Computed values

Formula; Space group; Case; Method; Remark; Result
monoclinic HfO2; P21/c; C on O's site next to S on O's site, charge +2, on the O site with 3 Hf at 2.04 to 2.14 Å, atom: C with 1 O at 1.53 Å, 1 S at 1.84 Å and 2 Hf at 2.16 to 2.30 Å, part of the defect; r²SCAN ΔSCF; such values missed their lab check; "C 1s core-level binding energy shift relative to interstitial C in charge state +4 -7.09 eV; initial-state contribution to the C 1s core-level shift relative to interstitial C in charge state +4 -5.95 eV; final-state component of the C 1s CLS (vs. C_i with q = +4) -1.14 eV"
dehydrated amorphous SiO2 surface exposing strained silicon atoms and bearing 1.4 free OH groups per square nanometer; -; "C atom (bonded to 2 H, O and C; one of 3 alike) of intact adsorbed (3-aminopropyl)triethoxysilane, adsorbate coverage of 0.69 per nm²"; HSE06 ΔSCF on r²SCAN+rVV10 geometries; "not checked against measurements; one small patch, and a learned potential made the glass; the surface is metastable, as it has a lower form"; core-level C 1s binding-energy shift (relative to C bonded to 2 H, O and C in gaseous APTES) 0.77 eV
am-Al2O3 with a surface OH concentration of 7.2 per nm²; -; C atom (bonded to 2 H, N and C) of intact adsorbed (3-aminopropyl)triethoxysilane, adsorbate coverage of 0.45 per nm²; r²SCAN ΔSCF on r²SCAN+rVV10 geometries; "not checked against measurements; one small patch, and a learned potential made the glass; the surface is metastable, as it has a lower form"; "core-level C 1s binding-energy shift (relative to C bonded to 2 H, N and C in gaseous APTES) 0.30 eV; initial-state part of the C 1s shift (relative to C bonded to 2 H, N and C in gaseous APTES) 1.09 eV; final-state (screening) part of the C 1s shift (relative to C bonded to 2 H, N and C in gaseous APTES) -0.79 eV"
adsorbate-free W(110); -; "C atom (in C8H24N4Ta; bonded to 3 H and N; C-N 1.46 Å) of reacted Ta(NMe2)5 (split into C8H24N4Ta (on W) and C2H6N (on W)), adsorbate coverage of 0.88 per nm²"; RPBE ΔSCF on r²SCAN+rVV10 geometries; "not checked against measurements; other products may be lower"; C 1s BE shift (adsorbate-free surface WF added, ref. C bonded to 3 H and N in PDMAT gas) -0.40 eV
TiN(111), with a full layer of O in the places of the next N, and H on one O in three; -; "C atom (bonded to H and 2 C; one of 5 alike) of intact adsorbed benzaldehyde, coverage 1.08 per nm²"; PBEsol ΔSCF on r²SCAN+rVV10 geometries; "not checked against measurements; an idealized termination; a bond of the surface opens"; core-level C 1s binding-energy shift (relative to C bonded to H and 2 C in gaseous benzaldehyde, a mean over 5 such atoms, after adding the adsorbate-free surface's work function) -2.85 eV
bare Mo(110); -; C atom (bonded to 3 H and C, and to Mo of the surface) of intact adsorbed Ta(NtBu)(NEt2)3, coverage 0.65 per nm²; PBEsol ΔSCF on r²SCAN+rVV10 geometries; not checked against measurements; core-level C 1s binding-energy shift (relative to C bonded to 3 H and C in gaseous Ta(NtBu)(NEt2)3, a mean over 6 such atoms, after adding the adsorbate-free surface's work function) -0.75 eV